We ran PET-MAD-S 1.6 (machine-learned potential) on La3Sn2Ga (P-3m1) (remark: doubtful: the cell is unstable against strain in DFT) and found that its elastic tensor component C11 is 67.81 GPa, its elastic tensor component C12 is 54.56 GPa, its elastic tensor component C13 is 28.13 GPa, its elastic tensor component C33 is 88.13 GPa and its elastic tensor component C44 is 2.36 GPa.

When Sr2AlNbO6 (strontium aluminum niobate) (I4/m) is calculated with DFT-PBEsol, the bulk modulus B is 178 GPa.

When CdSnAsSb (I2_12_12_1) is calculated with PET-OMAD-S (machine-learned potential), the Voigt–Reuss–Hill shear modulus is 20.59 GPa, the Hill-averaged Young's modulus is 53.64 GPa, the isotropic Poisson ratio (VRH) is 0.303, the longitudinal wave velocity of the polycrystalline aggregate is 3.564 km s⁻¹, the polycrystalline transverse sound velocity is 1.896 km s⁻¹ and the Θ_D (elastic) is 200.8 K.

We ran DFT (LDA) on Cs2YbCl4 (I4/mmm) (external pressure of 1.5 GPa) and found that its calculated E_gap is 0.44 eV.

We ran DFT (r2SCAN) on CsHBrI (Pm) and found that its mean atomic volume is 43.5 Å³ per atom.

When Cs4AuCuAs2 (C2/m) (ε_[100] = -0.75%, uniaxial) is calculated with EV93, the calculated minimum direct band gap is 1.331 eV.

We ran hybrid DFT (HSE06) on tetragonal manganese mononitride (+1.6% (001) biaxial strain) and found that its net spin moment is 0.00 Bohr magnetons per atom.

We ran PET-OMat-S (machine-learned potential) on Cd2HgZn3S6 (P3m1) and found that its lowest zone-center optical phonon frequency (negative if imaginary) is 25.35 cm-1, its direction-averaged lattice contribution to the thermal conductivity at 300 K is 2.899 W m⁻¹ K⁻¹, its lattice thermal conductivity κ_⊥ (normal to c) at 300 K is 3.425 W m⁻¹ K⁻¹, its κ_L along the c axis at 300 K is 1.848 W m⁻¹ K⁻¹ and its average κ_L at 300 K (isotopically pure) is 2.971 W m⁻¹ K⁻¹.

When Cd7S6Se (R3m) is calculated with DFT (r2SCAN), the mean atomic volume is 25.9 Å³ per atom.

When CdIn2SiAsP3 (Cm) is calculated with DFT (r2SCAN), the heat of formation is -0.32 eV/atom.

We ran DD-RSH-CAM on MgCdZn2Te4 (I-42m) and found that its calculated minimum direct band gap is 2.458 eV.

When MoGaOCl4 (C2) is calculated with r²SCAN+rVV10 (remark: doubtful), the electron band mass is 2.01 m_e.

When Mo (Ibam) is calculated with MS-PBEl, the electronic DOS in a window of about ±0.2 eV centered on the Fermi energy is 1.045 states/eV per atom.

When HfGeO4 (hafnium germanate) (Pmmm) is calculated with DFT (r2SCAN), the mass density is 7.914 g/cm^3, the ⟨d_NN⟩ is 1.958 Å, the length of lattice vector a is 3.053 Å, the b lattice parameter is 6.553 Å, the lattice parameter c is 6.609 Å and the ⟨d⟩ from the Ge site to its 6 NNs is 1.963 Å.

We ran HISS+SOC on La2SrIn (P4/mmm) and found that its calculated E_gap is 0.00 eV.

When BiSbO3 (Pna2_1) is calculated with MACE-MPA-0 (machine-learned potential), the bulk modulus B is 19 GPa.